Calculated properties

hydrogenated amorphous SiC with 42 atomic percent hydrogen (simulated as Si40C44H60), reaction Si-CH3 + CH3OH → Si-OCH3 + CH4 of one molecule with one Si-CH3 bond, at one 1.89 Å bond picked for a low product, with the attacked Si bonded to 4 C, and the leaving C to 3 H and 1 Si at angles of 104°, 109° and 122° to the bond; PBE0-D3(BJ) on r2SCAN+rVV10 geometries (remark: not checked against measurements; the glass is a bond-switching model); energy of the pre-reaction complex relative to the gas-phase molecule and the bare glass: -0.28 eV
amorphous HfAl2O5 network, reaction Hf-O + H2 → Hf-H + H-O of one molecule with one Hf-O bond, at one 2.11 Å bond picked as typical, with the attacked Hf bonded to 7 O, and the leaving O to 2 Al and 1 Hf at angles of 100° and 101° to the bond; r2SCAN+rVV10 (remark: not checked against measurements; a learned potential made the glass; other bonds change too; the search is unsure in glasses with a metal); energy of the pre-reaction complex relative to the gas-phase molecule and the bare glass: 0.91 eV
amorphous Al2SiO5 network, reaction Al-O + H2 → Al-H + H-O of one molecule with one Al-O bond, at one 1.7 Å bond picked for a low transition state and for a low product, with the attacked Al bonded to 4 O, and the leaving O to 2 Al at an angle of 126° to the bond; rev-vdW-DF2 on r2SCAN+rVV10 geometries (remark: not checked against measurements; a learned potential made the glass; the search is unsure in glasses with a metal); energy of the pre-reaction complex relative to the gas-phase molecule and the bare glass: 0.03 eV
amorphous Hf2Si2O5N2, reaction Hf-O + H2 → Hf-H + H-O of one molecule with one Hf-O bond, at one 2.33 Å bond picked as typical, with the attacked Hf bonded to 5 O and 2 N, and the leaving O to 1 Si and 2 Hf at angles of 87° and 108° to the bond; r2SCAN+rVV10 (remark: not checked against measurements; a learned potential made the glass; the search is unsure in glasses with a metal); energy of the pre-reaction complex relative to the gas-phase molecule and the bare glass: 0.33 eV
amorphous GeS2 network, reaction S-S + H2O → S-OH + H-S of one molecule with one S-S bond, at one 2.06 Å bond picked for a low transition state, with the attacked S bonded to 1 S and 1 Ge, and the leaving S to 1 S and 1 Ge at an angle of 100° to the bond; rev-vdW-DF2 on r2SCAN+rVV10 geometries (remark: not checked against measurements; a learned potential made the glass); energy of the pre-reaction complex relative to the gas-phase molecule and the bare glass: -0.45 eV
amorphous SiBCN with 8 at.% H (Si28B24N54C8H10 model), reaction B-C + CH3OH → B-OCH3 + H-C of one molecule with one B-C bond, at one 1.6 Å bond picked as typical, with the attacked B bonded to 2 N and 1 C, and the leaving C to 2 B and 2 Si at angles of 92°, 118° and 121° to the bond; r2SCAN+rVV10 (remark: not checked against measurements; the glass is a bond-switching model; other bonds change too; this glass's gap and easiest reactions may be those of defects); energy of the pre-reaction complex relative to the gas-phase molecule and the bare glass: -1.04 eV
amorphous GeSe2 network, reaction Ge-Se + HCl → Ge-Cl + H-Se of one molecule with one Ge-Se bond, at one 2.38 Å bond picked as typical, with the attacked Ge bonded to 4 Se, and the leaving Se to 2 Ge at an angle of 80° to the bond; rev-vdW-DF2 on r2SCAN+rVV10 geometries (remark: not checked against measurements; a learned potential made the glass); energy of the pre-reaction complex relative to the gas-phase molecule and the bare glass: -0.44 eV